First-principles data

At the r²SCAN+rVV10 level, Rb2SbBrCl4 (C2, no. 5) shows a magnetic moment of 0.00 μ_B/atom.

According to r²SCAN, Cs2Li3In3O7 (P31m, no. 157) has an enthalpy of formation of -1.74 eV atom⁻¹.